Simulation summary

Q: What does r2SCAN+rVV10 give for a shorted metal-ferroelectric-metal structure of Pca2_1 HfO₂(001) with Ti-terminated TiN(111) as top and bottom electrodes (8 cation planes thick, rock-salt TiN strained to fit the film, abrupt single-domain model, polarization counted from cubic fluorite, with 1/2 O added for each outermost cation at its top interface, polarized toward the top interface) (remark: the same calculation in HSE06 missed its lab check)?
A: The electron barrier (interface that the polarization points away from) is 1.08 eV, the electron barrier (interface that the polarization points toward) is 0.87 eV, the hole barrier (interface that the polarization points away from) is 3.87 eV and the hole barrier (interface that the polarization points toward) is 4.09 eV.

Q: What does RPBE ΔSCF on r2SCAN+rVV10 geometries give for a C atom (in C12H31MoN4, which has no bond to the surface; bonded to 3 H and N; C-N 1.45 Å) of reacted Mo(NtBu)2(NMe2)2 (turned into C12H31MoN4 (with H from the slab, with no bond to the surface)) on Ru(0001), with a full layer of H in fcc hollows (coverage 0.63 per nm²) (remark: its lab check passed, but had no case like this; other products may be lower; a charge-transfer final state, so the main line may lie higher)?
A: The core-level C 1s binding energy (from the Fermi level, calibrated to one measured line) is 285.91 eV.

Task: estimate the r2SCAN+rVV10 result for Pca2₁ ZrO₂ with 3.12% Zn on cation sites, compensated by vacancies on 1.56% of O sites (in-plane cell vectors of the polar phase's (001) plane scaled by 0% biaxial strain, own orientation of lowest energy, one special quasi-random Zr₃₁ZnO₆₃ cell).
Answer: volume per cation site 33.91 Å³ and mean in-plane stress (positive if tensile) 0.0 GPa

Q: What does r2SCAN+rVV10 give for the reaction Si-O-H* + SiMe3(NMe2) → Si-O-SiMe3* + HNMe2 (next cycle's ligand exchange; following O-H* + SiCl4 → O-SiCl3* + HCl and then O-SiCl3* + H2O → O-SiCl2(OH)* + HCl and then O-SiCl2(OH)* + H2O → O-SiCl(OH)2* + HCl and then O-SiCl(OH)2* + H2O → O-Si(OH)3* + HCl; the grafted Si is bonded to one O of the surface) on α-cristobalite SiO₂(101) with a single-silanol density of 4.9 nm⁻² (A_cell = 1.63 nm²)?
A: The highest occupied level of the slab (after the step, with any gaseous product gone, relative to vacuum) is -7.21 eV, the lowest unoccupied level of the slab (after the step, with any gaseous product gone, relative to vacuum) is -1.56 eV and the change in the cell's outward dipole (after the step, with any gaseous product gone, from the surface before the step) is -0.16 e Å.